We ran r²SCAN+rVV10 on HgSbAs in P3m1, no. 156 and found that its average interband contribution to Im(ε) in the 800–2500 nm range is 28.

When La4GeTeS2 in P2/m, no. 10 is calculated with r²SCAN+rVV10, the average interband contribution to Im(ε) in the 800–2500 nm range is 8.8.

We ran r2SCAN meta-GGA on ScCu12 in I4/mmm and found that its average interband contribution to Im(ε) in the 800–2500 nm range is 47.

We ran r2SCAN meta-GGA on TiPd14Sn in P4/mmm, no. 123 and found that its average interband contribution to Im(ε) in the 800–2500 nm range is 56.

When gamma-Nb5Si3 is calculated with r2SCAN meta-GGA, the average interband contribution to Im(ε) in the 800–2500 nm range is 46.

We ran r2SCAN meta-GGA on Zr8Co2Ru in C2/m and found that its average interband contribution to Im(ε) in the 800–2500 nm range is 44.

When YSc5Zn6 in Immm, no. 71 is calculated with r2SCAN meta-GGA, the average interband contribution to Im(ε) in the 800–2500 nm range is 12.

We ran r2SCAN meta-GGA on Ta8Al7 in P42/mnm and found that its average interband contribution to Im(ε) in the 800–2500 nm range is 51.

When NiV2Se4S2 in C2/m, no. 12 is calculated with r²SCAN+rVV10, the average interband contribution to Im(ε) in the 800–2500 nm range is 12.

When ZrNiRhPt in Pmmm is calculated with r2SCAN meta-GGA, the average interband contribution to Im(ε) in the 800–2500 nm range is 20.

We ran r2SCAN meta-GGA on Ta2Rh3Pt3 in Pmmm and found that its average interband contribution to Im(ε) in the 800–2500 nm range is 35.

We ran r2SCAN meta-GGA on Cu3Ag in C2/m, no. 12 and found that its average interband contribution to Im(ε) in the 800–2500 nm range is 5.1.

We ran r2SCAN meta-GGA on CaNi4Ge6 in I-42m, no. 121 and found that its average interband contribution to Im(ε) in the 800–2500 nm range is 37.

We ran r2SCAN meta-GGA on LaSi2 in C2/m, no. 12 and found that its average interband contribution to Im(ε) in the 800–2500 nm range is 37.

We ran r2SCAN meta-GGA on MgRh6Ge4 in P-6m2, no. 187 and found that its average interband contribution to Im(ε) in the 800–2500 nm range is 32.

We ran r2SCAN meta-GGA on Pd5Au2Zn in I4/mmm and found that its average interband contribution to Im(ε) in the 800–2500 nm range is 40.

When Sr2FeTcO6 in I4/m, no. 87 is calculated with r²SCAN+U, the average interband contribution to Im(ε) in the 800–2500 nm range is 0.38.

When Zr4NiBi2 in I4/mcm, no. 140 is calculated with r2SCAN meta-GGA, the average interband contribution to Im(ε) in the 800–2500 nm range is 37.

We ran r2SCAN meta-GGA on Ag5AuGa2 in Immm and found that its average interband contribution to Im(ε) in the 800–2500 nm range is 32.

When BaAu5 in R32 is calculated with r2SCAN meta-GGA, the average interband contribution to Im(ε) in the 800–2500 nm range is 34.

When AuGeAs2 in I-42d, no. 122 is calculated with r2SCAN meta-GGA, the average interband contribution to Im(ε) in the 800–2500 nm range is 17.

We ran r2SCAN meta-GGA on Nb2RuB2 in P4/mbm, no. 127 and found that its average interband contribution to Im(ε) in the 800–2500 nm range is 46.

We ran r2SCAN meta-GGA on Cu2TaGe in P4/mmm and found that its average interband contribution to Im(ε) in the 800–2500 nm range is 16.

When LaNbRu2 in P4/mmm, no. 123 is calculated with r2SCAN meta-GGA, the average interband contribution to Im(ε) in the 800–2500 nm range is 40.